First-principles data

Q: What does r2SCAN+rVV10 give for the band of the bend of OH bonded to Si (mixed with the Si-O stretch of OH bonded to Si; motion of the slab's own bonds; the lower in wavenumber of 2 such; one mode per cell) at the reacting site before the step O-SiMe3* + MoO2Cl2 → O-MoO2Cl* + SiMe3Cl (earlier: SiMe3(NMe2) binds at O-H and loses NMe2 as HNMe2) on Q³ α-cristobalite SiO₂(101) surface (4.9 SiOH nm⁻²) (1.6 nm² per periodic cell)?
A: The share of the named motion in the band is 39 %.